Simulation summary

Formula  Symmetry  Functional  Mean electron effective mass [electron masses]
tetragonal lanthanum fluoride selenide  -  DFT-r2SCAN  0.49
SrPb₅S₆  C2/m, #12  r2SCAN+rVV10  0.26